Simulation summary

Ag2 Co1 Sc3 in Cmmm, #65 (+2.4% isotropic strain within the (001) plane) was studied in r2SCAN, where its computed energy gap equals 0.00 eV. Within HSE06, ordered GaP₀.₈₇₅Sb₀.₁₂₅ in I4̄2m, #121 (-0.8% isotropic strain within the (001) plane) is found to have a computed energy gap of 1.84 eV.